Nb$_4$Ga$_2$GeC (P$\bar{3}$m1, no. 164); DFT (r2SCAN); DOS within ~0.2 eV of E$_F$: 0.512 states/eV per atom
MnPdNi (C2/m, no. 12), 7.5 GPa; DFT (r2SCAN); DOS within ~0.2 eV of E$_F$: 0.494 states/eV per atom; spin polarization ratio near the Fermi energy: -44.71 %; maximum atom-resolved spin moment: 3.849 μB
UCuP$_2$ (I4/mmm, no. 139); AM05; DOS within ~0.2 eV of E$_F$: 1.342 states/eV per atom; spin polarization ratio near the Fermi energy: 59.94 %; maximum atom-resolved spin moment: 1.432 μB
Ge$_2$Ga$_2$S$_5$ (P$\bar{3}$m1, no. 164), under biaxial strain of -1.2% in the (0001) plane; TASK; DOS within ~0.2 eV of E$_F$: 0.099 states/eV per atom
MgSc$_3$O (Cmmm, no. 65); optB88-vdW; DOS within ~0.2 eV of E$_F$: 0.632 states/eV per atom
MnRhPdGa (F-43m); revTPSS; DOS within ~0.2 eV of E$_F$: 0.551 states/eV per atom; average Fermi velocity: 4.352 10⁵ m/s; spin polarization ratio near the Fermi energy: -20.83 %; maximum atom-resolved spin moment: 3.758 μB
TiWCSi (R3m, no. 160), under biaxial strain of +2.4% in the (0001) plane; DFT (r2SCAN); DOS within ~0.2 eV of E$_F$: 0.586 states/eV per atom; average Fermi velocity: 3.512 10⁵ m/s; E$_{strain}$: 8.508 meV/atom; average in-plane stress (tensile positive): 4.619 GPa
Pd$_2$Pb (P6$_3$/mmc, no. 194); WC; DOS within ~0.2 eV of E$_F$: 0.519 states/eV per atom
NbV$_5$ (P$\bar{3}$m1, no. 164); LDA+SOC; DOS within ~0.2 eV of E$_F$: 1.669 states/eV per atom
V$_2$NbGa$_2$ (P4/mbm, no. 127); HSE12+SOC; DOS within ~0.2 eV of E$_F$: 0.329 states/eV per atom
LiFeSe2 (R-3m); DFT (PBEsol); DOS within ~0.2 eV of E$_F$: 0.935 states/eV per atom; average Fermi velocity: 1.162 10⁵ m/s; spin polarization ratio near the Fermi energy: -96.60 %; maximum atom-resolved spin moment: 0.941 μB; energy difference ΔE with respect to the I41/amd phase: -55.17 meV/atom
Hf$_3$Ta$_3$Si$_4$ (Amm2, no. 38), under uniaxial strain of +2% in the [100] direction; optB88-vdW; DOS within ~0.2 eV of E$_F$: 0.315 states/eV per atom
YZnSn (P6$_3$/mmc, no. 194), under biaxial strain of +0.5% in the (0001) plane; hybrid DFT (HSE06); DOS within ~0.2 eV of E$_F$: 0.412 states/eV per atom; E$_{strain}$: 0.509 meV/atom; average in-plane stress (tensile positive): 0.710 GPa
UCoGa$_5$ (P4/mmm, no. 123); r²SCAN+rVV10+SOC; DOS within ~0.2 eV of E$_F$: 0.635 states/eV per atom
Lu$_3$TiSn$_2$N$_2$ (P3m1, no. 156); DFT (r2SCAN); DOS within ~0.2 eV of E$_F$: 0.401 states/eV per atom; G$_{VRH}$: 75.45 GPa; Hill Young's modulus E$_H$: 186.7 GPa; elastic constant C$_{11}$: 211.6 GPa; elastic constant C$_{12}$: 68.45 GPa; elastic constant C$_{13}$: 67.22 GPa
Co$_2$B$_3$ (P6$_3$/mmc, no. 194); HISS; DOS within ~0.2 eV of E$_F$: 0.328 states/eV per atom; elastic constant C$_{11}$: 258.0 GPa; elastic constant C$_{12}$: 370.1 GPa; elastic constant C$_{13}$: 230.7 GPa; elastic constant C$_{33}$: 699.6 GPa; elastic constant C$_{44}$: 220.0 GPa
Mg2Sc2Nb (I4/mmm); OFR2; DOS within ~0.2 eV of E$_F$: 0.947 states/eV per atom
NbMn4Co (F-43m); hybrid DFT (HSE06) (remark: doubtful: the cell isn't fully relaxed); DOS within ~0.2 eV of E$_F$: 0.566 states/eV per atom; spin polarization ratio near the Fermi energy: -8.60 %; maximum atom-resolved spin moment: 4.001 μB
Hf$_3$RuRh$_2$ (P4/mmm, no. 123), 12 GPa; DFT (PBEsol); DOS within ~0.2 eV of E$_F$: 0.722 states/eV per atom
SnSeTe (C2/m), +1% biaxial strain in the (100) plane; OFR2 (remark: doubtful: the average over energy may be far from the value at the Fermi level itself, and can even change the other way); DOS within ~0.2 eV of E$_F$: 0.428 states/eV per atom
RbAuF$_4$ (rubidium tetrafluoroaurate) (P4/mmm, no. 123); DFT (PBEsol); DOS within ~0.2 eV of E$_F$: 0.163 states/eV per atom
MnFe4Co4Ni (P4mm); DFT (PBEsol) (remark: doubtful); DOS within ~0.2 eV of E$_F$: 1.344 states/eV per atom; spin polarization ratio near the Fermi energy: -0.69 %
AuGeSb (F$\bar{4}$3m, no. 216), [110] axis strained by +3%, remaining dimensions unchanged; DFT (PBEsol); DOS within ~0.2 eV of E$_F$: 0.285 states/eV per atom; average Fermi velocity: 7.608 10⁵ m/s; E$_{strain}$: 6.210 meV/atom; applied uniaxial stress (σ > 0 for tension): 2.992 GPa
Zr$_2$SiC (P6$_3$/mmc, no. 194); DFT (PBEsol); DOS within ~0.2 eV of E$_F$: 0.348 states/eV per atom
Ba$_2$FePbO$_6$ (Fm$\bar{3}$m, no. 225), 12 GPa; TM (remark: not the ground state); DOS within ~0.2 eV of E$_F$: 0.181 states/eV per atom; spin polarization ratio near the Fermi energy: -49.50 %; maximum atom-resolved spin moment: 2.775 μB
Mg$_6$CdAl (P4/mmm, no. 123), with the lattice vectors of Mg$_6$InAl; TPSS; DOS within ~0.2 eV of E$_F$: 0.401 states/eV per atom
NiTi$_2$Ge$_2$ (C2/m, no. 12); DFT (r2SCAN); DOS within ~0.2 eV of E$_F$: 0.632 states/eV per atom
Pt2Ni3Pb4 (P3m1), at 9 GPa; hybrid DFT (HSE06); DOS within ~0.2 eV of E$_F$: 0.344 states/eV per atom
Ta2Si2CGe3 (Cmm2); DFT (r2SCAN); DOS within ~0.2 eV of E$_F$: 0.533 states/eV per atom
W$_2$ZnC (R$\bar{3}$m, no. 166); mBEEF; DOS within ~0.2 eV of E$_F$: 0.460 states/eV per atom; average Fermi velocity: 4.243 10⁵ m/s
LiIrPb$_2$O$_6$ (R3, no. 146); DFT (r2SCAN); DOS within ~0.2 eV of E$_F$: 0.407 states/eV per atom; G$_{VRH}$: 35.52 GPa; Hill Young's modulus E$_H$: 91.05 GPa; elastic constant C$_{11}$: 167.1 GPa; elastic constant C$_{12}$: 73.01 GPa; elastic constant C$_{13}$: 39.82 GPa
HfPd8 (I4/mmm); MS-B86bl; DOS within ~0.2 eV of E$_F$: 0.934 states/eV per atom